Simulation summary

compound  symmetry  case  theory  remark  result
(0001)-oriented β-Si3N4 with surface concentrations of 6.0 × 10¹⁴ NH2/cm² and 6.0 × 10¹⁴ NH/cm²  -  N atom (in a molecule with no bond to the surface; bonded to 2 C and Hf; accepting an H bond from N; one of 4 alike) of intact adsorbed Hf(NMe2)4, θ = 0.67 nm⁻²  r²SCAN ΔSCF on r²SCAN+rVV10 geometries  not checked against measurements  core-level N 1s binding-energy shift (relative to N bonded to 2 C and Hf in gaseous Hf(NMe2)4) -0.70 eV; initial-state part of the N 1s shift (relative to N bonded to 2 C and Hf in gaseous Hf(NMe2)4) 0.14 eV; final-state (screening) part of the N 1s shift (relative to N bonded to 2 C and Hf in gaseous Hf(NMe2)4) -0.84 eV
SiO2/Si3N4 interface  -  N atom (bonded to 2 Si at 1.63 Å with an angle of 121°; 3.8 Å from the defect's centre; 3.4 Å into the amorphous Si3N4 from the interface) at a Si dangling bond (backed by three N) with B in place of the Si (charge -2; 6.6 Å into the amorphous Si3N4 from the interface) in a stack  HSE06 ΔSCF  atoms' shifts narrowly missed their lab check; one small model of the interface; its carriers may lie in a trap of the stack's own  core-level N 1s binding-energy shift (relative to the same atom without the defect) -3.13 eV
wurtzite aluminum nitride  P6_3mc  substitutional zirconium on the aluminum site adjacent to substitutional titanium on the aluminum site (ZrAl–TiAl), charge -2, atom: N with 2 Al at 1.78 Å, 1 Zr at 2.09 Å and 1 Ti at 2.10 Å, 2.1 Å from the defect  PBEsol ΔSCF on r²SCAN geometries  such values missed their lab check; less sure, as charge may have moved towards the hole  core-level N 1s binding-energy shift (relative to the perfect crystal) -2.15 eV
bare monoclinic HfO2(-111)  -  N atom (in C8H24N4Ta; bonded to 2 C and Ta, and to Hf of the surface; one of 2 alike) of the adsorbed product of the step Ta(NMe2)5 → Ta(NMe2)4* + NMe2*, coverage 0.76 per nm²  PBEsol ΔSCF on r²SCAN+rVV10 geometries  not checked against measurements; the product may have lower forms  core-level N 1s binding-energy shift (relative to N bonded to 2 C and Ta in gaseous Ta(NMe2)5, a mean over 5 such atoms) 0.57 eV
SiO2(10-10) (α-quartz) hydroxylated with 7.6 vicinal silanols per nm²  -  N atom (in C5H16NSi, which has no bond to the surface; bonded to H, 2 C and Si; donating an H bond to O) of reacted SiMe3(NMe2) (turned into C5H16NSi (with H from the slab, with no bond to the surface)), θ = 0.76 nm⁻²  HSE06 ΔSCF on r²SCAN+rVV10 geometries  not checked against measurements; other products may be lower  core-level N 1s binding-energy shift (relative to N bonded to 2 C and Si in gaseous SiMe3(NMe2)) 2.60 eV
bare GaN(10-10)  -  N atom (in C4H13N2Si; bonded to 2 C and Si, and to Ga of the surface) of reacted SiH(NMe2)3 (split into C4H13N2Si (on Ga and N) and C2H6N (on Ga)), coverage 1.01 per nm²  r²SCAN ΔSCF on r²SCAN+rVV10 geometries  not checked against measurements; other products may be lower  core-level N 1s binding-energy shift (relative to N bonded to 2 C and Si in gaseous SiH(NMe2)3) 0.84 eV; initial-state part of the N 1s shift (relative to N bonded to 2 C and Si in gaseous SiH(NMe2)3) 2.54 eV; final-state (screening) part of the N 1s shift (relative to N bonded to 2 C and Si in gaseous SiH(NMe2)3) -1.70 eV
Si3N4 on the polar faces of Al0.25Ga0.75N  -  N atom (bonded to 2 Al at 1.88 to 1.97 Å, 1 Si at 1.93 Å and 1 Ga at 2.12 Å; 3.3 Å from the defect's centre; 0.4 Å into the Al0.25Ga0.75N from the interface at the N face (000-1) of Al0.25Ga0.75N) at an N vacancy (charge +1; 3.3 Å into the Al0.25Ga0.75N from the interface at the N face (000-1) of Al0.25Ga0.75N) in a stack  HSE06 ΔSCF  atoms' shifts narrowly missed their lab check; one small model of the interface  core-level N 1s binding-energy shift (relative to the same atom without the defect) 0.51 eV
ZB indium phosphide  -  substitutional oxygen on the phosphorus site adjacent to substitutional nitrogen on the phosphorus site (OP–NP), charge -1, atom: N with 4 In at 2.20 to 2.34 Å, part of the defect  PBEsol ΔSCF on r²SCAN geometries  such values missed their lab check; one k-point can split like atoms by about 0.3 eV  core-level N 1s binding-energy shift (relative to N on P's site at charge 0) -0.64 eV